Computed values

| formula | symmetry | functional | result |
|---|---|---|---|
| lanthanum indium germanide La₁₁In₆Ge₄ | I4/mmm, tetragonal | r2SCAN | mean Bader charge (La) 1.30 e; mean Bader charge (In) -1.14 e; mean Bader charge (Ge) -1.88 e |
| NaBeCl3 | P-1 | r²SCAN+rVV10 | mean Bader charge (Na) 0.89 e; mean Bader charge (Be) 1.72 e; mean Bader charge (Cl) -0.87 e |
| intermetallic In₂Ga₅Sn₂ | C2/m, monoclinic | r2SCAN | mean Bader charge (In) 0.21 e; mean Bader charge (Ga) -0.10 e; mean Bader charge (Sn) 0.03 e |
| magnesium iridium germanide MgIrGe₂ | Cmcm, orthorhombic | r2SCAN | mean Bader charge (Mg) 1.62 e; mean Bader charge (Ir) -1.64 e; mean Bader charge (Ge) 0.01 e |
| intermetallic Hf₄NbGa₃ | I4/mcm, tetragonal | r2SCAN | mean Bader charge (Hf) 1.08 e; mean Bader charge (Nb) 0.29 e; mean Bader charge (Ga) -1.53 e |
| intermetallic TiNbNi | Fddd, orthorhombic | r2SCAN | mean Bader charge (Ti) 1.16 e; mean Bader charge (Nb) 0.18 e; mean Bader charge (Ni) -1.34 e |
| lanthanum palladium germanide La₂PdGe₃ | Pmm2, orthorhombic | r2SCAN | mean Bader charge (La) 1.54 e; mean Bader charge (Pd) -0.91 e; mean Bader charge (Ge) -0.73 e |
| Si₃C | P4̄m2, tetragonal | r2SCAN | mean Bader charge (Si) 0.85 e; mean Bader charge (C) -2.54 e |
| NbRu2Zn | P4/mmm | r2SCAN | mean Bader charge (Nb) 1.31 e; mean Bader charge (Ru) -0.78 e; mean Bader charge (Zn) 0.24 e |
| Sb₃O₇ | Imma, orthorhombic | r2SCAN | mean Bader charge (Sb) 2.90 e; mean Bader charge (O) -1.24 e |
| intermetallic Ba₂Cu₂Zn₃ | C2/m, monoclinic | r2SCAN | mean Bader charge (Ba) 1.02 e; mean Bader charge (Cu) -0.52 e; mean Bader charge (Zn) -0.33 e |
| intermetallic ScHf₂Al₆ | P6/mmm, hexagonal | r2SCAN | mean Bader charge (Sc) 1.33 e; mean Bader charge (Hf) 0.99 e; mean Bader charge (Al) -0.55 e |
| barium zinc arsenide Ba₃Zn₂As₄ | C2/m, monoclinic | r²SCAN+rVV10 | mean Bader charge (Ba) 1.31 e; mean Bader charge (Zn) 0.41 e; mean Bader charge (As) -1.19 e |
| cesium aluminum phosphide Cs₃Al₂P₃ | P2₁/m, monoclinic | r²SCAN+rVV10 | mean Bader charge (Cs) 0.72 e; mean Bader charge (Al) 2.13 e; mean Bader charge (P) -2.14 e |
| francium lanthanum telluride FrLaTe₄ | P4/nbm, tetragonal | r²SCAN+rVV10 | mean Bader charge (Fr) 0.78 e; mean Bader charge (La) 1.70 e; mean Bader charge (Te) -0.62 e |
| Rh6Pt | C2/m | r2SCAN | mean Bader charge (Rh) 0.05 e; mean Bader charge (Pt) -0.32 e |